Calculated properties

Ba<sub>2</sub>Pd<sub>4</sub>AuGe<sub>3</sub> [P-4m2, tetragonal], Hg atom occupying an Au lattice site, substituted fraction x = 1/4; PBEsol; DOS within ~0.4 eV of E<sub>F</sub> 0.529 states/eV per atom
Zr<sub>2</sub>Pd<sub>2</sub>Ag<sub>2</sub>InAl [P-4m2, tetragonal], Cd atom occupying an In lattice site, substituted fraction x = 1/4; HSE12s; DOS within ~0.4 eV of E<sub>F</sub> 0.380 states/eV per atom
VCrPd6 [P4/mmm], neutral Cr-on-Pd antisite (next to 4 Cr and 8 Pd), 32-atom cell; r2SCAN; DOS within ~0.4 eV of E<sub>F</sub> 0.953 states/eV per atom; spin polarization P close to the Fermi level 61.03 %; M<sub>tot</sub> per cell 22.27 μ_B; largest local spin magnetic moment μ<sub>spin</sub> 3.493 μ_B
FeCo<sub>2</sub>Ga [Fm-3m, cubic], Hg atom occupying a Ga lattice site, substituted fraction x = 1/8; r2SCAN; DOS within ~0.4 eV of E<sub>F</sub> 0.483 states/eV per atom; spin polarization P close to the Fermi level -28.26 %; M<sub>tot</sub> per cell 43.1 μ_B; largest local spin magnetic moment μ<sub>spin</sub> 3.005 μ_B